tetragonal Al2CoRh [P4/mmm, #123]
functional: SevenNet-l3i5 (machine-learned potential)
shear modulus (Hill average): 71.73 GPa
Young's modulus (Hill average): 191.7 GPa
elastic constant C11: 264.8 GPa
elastic constant C12: 161.6 GPa
elastic constant C13: 165.2 GPa
elastic constant C33: 244.8 GPa

orthorhombic Zn2CdO3 [Imm2, #44], (010) facet, 20.4 Å film
functional: PBE0@PBE
ionization energy: 7.79 eV

alpha-magnesium hydride [P42/mnm, #136], (001) facet, 18.0 Å film
functional: PBEsol+D3(BJ)
remark: doubtful: it includes the strain energy of another functional's geometry
surface energy: 1.02 J/m²

trigonal Mo2WTa2C5 [P3m1, #156]
functional: DFT-PBE
density of states within about 0.4 eV of the Fermi level: 0.414 states/eV per atom

rhombohedral SnPb4SeTe4 [R3m, #160], (11-20) facet, 9.1 Å film
functional: PET-OMAD-S (machine-learned potential)
surface energy: 0.29 J/m²

rhombohedral AlInPAs [R3m, #160], (11-20) facet, 8.2 Å film
functional: DFT-PBE
remark: doubtful: it includes the strain energy of another functional's geometry
surface energy: 0.63 J/m²

ScGa3Al2N6 [P3m1]
functional: DFT (LDA)
lattice constant a: 3.179 Å
lattice constant c: 15.44 Å

monoclinic MoZrSe4 [Cm, #8]
functional: PBE+D3(BJ)
calculated band gap: 0.00 eV

orthorhombic MnVB2 [Amm2, #38], (010) facet, 4.5 Å film
functional: DFT (LDA)
remark: doubtful
density of states within about 0.2 eV of the Fermi level: 0.828 states/eV per atom
spin polarisation near the Fermi level: -14.13 %
largest spin moment on one atom: 2.814 μB

rhombohedral TiVCN [R3m, #160], neutral missing N atom, 28-atom cell
functional: DFT-PBEsol
mean outward shift of the defect site's first shell of neighbours: 0.093 Å
largest shift of a host atom: 0.120 Å

cubic potassium hexachloropalladate(IV) (K2PdCl6) [Fm-3m, #225], (111) facet, 5.7 Å film
functional: DFT-r2SCAN
electron affinity: 5.52 eV

monoclinic InGa2N3 [P21/m, #11]
functional: DFT-PBEsol
remark: doubtful
density of states within about 0.4 eV of the Fermi level: 0.015 states/eV per atom

tetragonal Na3K2Br5 [I4/mmm, #139], Cs atom occupying a K lattice site, 1 in 10
functional: DFT-PBE
calculated widest gap near the Fermi level: 4.037 eV
calculated gap between filled and empty levels: 4.037 eV

Ga2NP [P3m1], neutral Ga-on-P antisite (site 3 of 3), 36-atom cell, from the pure elements
functional: SevenNet-l3i5 (machine-learned potential)
formation energy: 1.60 eV

Ca2SrF6, thin film exposing the (110) face, about 10 Å thick ({111} on the underlying cubic axes), with H for the outermost F
functional: PBE0@PBE
electron affinity: 0.72 eV

cubic dibarium silicide (Ba2Si) [Fm-3m, #225], (111) facet, 13.9 Å film
functional: DFT-PBEsol
remark: doubtful: it includes the strain energy of another functional's geometry
surface energy: 0.38 J/m²

α-AgF2 [Pbca], sheet, 2 layers
functional: PBE+D3(BJ)
cleavage energy: 0.53 J/m²

monoclinic Ni2BaAs2 [C2/m, #12], (001) facet, 7.8 Å film
functional: DFT-PBE
density of states within about 0.2 eV of the Fermi level: 0.592 states/eV per atom

rhombohedral Cu4Pt [R-3m, #166], (10-11) facet, 9.1 Å film
functional: DFT-PBEsol
remark: doubtful: the k-mesh, or the interpolation on it, may be too coarse
density of states within about 0.2 eV of the Fermi level: 0.404 states/eV per atom

Sn2CuPt, thin film exposing the (10-10) face, about 11 Å thick, with Ge for the outermost Sn
functional: DFT-PBEsol
density of states within about 0.2 eV of the Fermi level: 0.498 states/eV per atom

tetragonal CuAu3 [P4/mmm, #123], (110) facet, 4.1 Å film
functional: rev-vdW-DF2
work function: 5.52 eV

rhombohedral Hg2PBr [R3m, #160]
functional: PET-OMat-S (machine-learned potential)
volume: 31.6 Å³ per atom

Al2NP [P3m1], (11-20) surface, 8.7 Å film
functional: DFT-PBE
mean distance to the nearest neighbour: 1.988 Å
distance between the film's outermost nuclei: 8.070 Å
shortest distance between two atoms: 1.813 Å

rhombohedral Zn2CuIrSc4 [R-3m, #166], Zr atom occupying a Sc lattice site (next to 1 Cu, 3 Ir and 4 Zn), 1 in 16
functional: DFT-PBEsol
remark: doubtful: the average over energy may be far from the value at the Fermi level itself, and can even change the other way
density of states within about 0.4 eV of the Fermi level: 0.671 states/eV per atom

ε-gallium telluride, isolated sheet, 3 layers
functional: rev-vdW-DF2
ionization energy: 4.93 eV
measured: GaTe (C2/m): ionisation energy 4.95 eV

LaScTa2O8 [C2]
functional: DFT (LDA)
shear modulus (Hill average): 55.25 GPa
Young's modulus (Hill average): 149.0 GPa
highest zone-centre vibration of the computed cell: 805.5 cm⁻¹
Poisson's ratio (Hill average): 0.349
longitudinal speed of sound in a polycrystal: 5.501 km/s
transverse speed of sound in a polycrystal: 2.652 km/s

hexagonal nickel selenide, (10-10) facet, 6.3 Å film
functional: DFT-r2SCAN
mean distance to the nearest neighbour: 2.426 Å
distance between the film's outermost nuclei: 5.099 Å
shortest distance between two atoms: 2.410 Å

InGaS2 [R3m], sheet, 3 layers
functional: DFT-HSE06
remark: doubtful
ionization energy: 5.86 eV

In2Ga2P3As [Cmm2]
functional: DFT-PBE
shear modulus (Hill average): 37.07 GPa
Young's modulus (Hill average): 93.09 GPa
Poisson's ratio (Hill average): 0.256
Vickers hardness (empirical estimate): 5.597 GPa
longitudinal speed of sound in a polycrystal: 4.957 km/s
transverse speed of sound in a polycrystal: 2.840 km/s

SnSiO4 [Cmmm], F substituting for O (4-fold site), 1 in 16
functional: PBE+D3
remark: doubtful: it includes the strain energy of another functional's geometry
substitution energy: -0.42 eV

tetragonal ZrNbO4 [P4/mmm, #123]
functional: DFT-r2SCAN
remark: doubtful
density of states within about 0.4 eV of the Fermi level: 0.547 states/eV per atom

tetragonal SnZrBa2O6 [P4/mmm, #123], N atom occupying an O lattice site (next to 2 Zr), 1 in 24
functional: DFT (LDA)
net spin moment of the cell: 1 μB
largest spin moment on one atom: 0.603 μB